First-principles data

InGaAlN3 (P63mc) / PBEsol / elastic tensor component C13: 95.70 GPa / elastic tensor component C33: 344.7 GPa / elastic tensor component C44: 67.94 GPa / Poisson's ratio (Hill): 0.288 / Vickers hardness HV from an empirical formula: 12.55 GPa / longitudinal wave velocity of the polycrystalline aggregate: 7.021 km/s
RbPb2PBr2 (P-6m2) / RPBE / elastic tensor component C13: 15.60 GPa / elastic tensor component C33: 54.02 GPa / elastic tensor component C44: 14.81 GPa / Poisson's ratio (Hill): 0.290 / longitudinal wave velocity of the polycrystalline aggregate: 2.749 km/s / polycrystalline transverse sound velocity: 1.494 km/s
hexagonal WN (tungsten mononitride) (P6_3/mmc) / LDA / elastic tensor component C13: 326.3 GPa / elastic tensor component C33: 547.7 GPa / elastic tensor component C44: 96.11 GPa / Poisson's ratio (Hill): 0.359 / longitudinal wave velocity of the polycrystalline aggregate: 5.919 km/s / polycrystalline transverse sound velocity: 2.779 km/s
tetragonal Pd-Mg compound PdMg (P4/mmm) / PBEsol / elastic tensor component C13: 100.9 GPa / elastic tensor component C33: 118.2 GPa / elastic tensor component C44: 70.49 GPa / Poisson's ratio (Hill): 0.343 / longitudinal wave velocity of the polycrystalline aggregate: 4.744 km/s / polycrystalline transverse sound velocity: 2.321 km/s
tetragonal ordered InP0.5As0.5 (P-4m2) / PBE (remark: doubtful) / elastic tensor component C13: 41.75 GPa / elastic tensor component C33: 77.28 GPa / elastic tensor component C44: 32.26 GPa
Al3PAs2 (P3m1), on the lattice of Ga3PAs2 / PBE / elastic tensor component C13: 34.55 GPa / elastic tensor component C33: 142.8 GPa / elastic tensor component C44: 37.25 GPa / Poisson's ratio (Hill): 0.251 / longitudinal wave velocity of the polycrystalline aggregate: 6.305 km/s / polycrystalline transverse sound velocity: 3.635 km/s
tetragonal TaVC2 (tantalum vanadium carbide) (P4/mmm), constrained to the TaNbC2 lattice / PBEsol / elastic tensor component C13: 81.17 GPa / elastic tensor component C33: 496.5 GPa / elastic tensor component C44: 163.8 GPa
Mg2SnSiN4 (I-4) / r²SCAN / elastic tensor component C13: 134.3 GPa / elastic tensor component C33: 200.1 GPa / elastic tensor component C44: 133.4 GPa / Poisson's ratio (Hill): 0.274 / longitudinal wave velocity of the polycrystalline aggregate: 7.937 km/s / polycrystalline transverse sound velocity: 4.427 km/s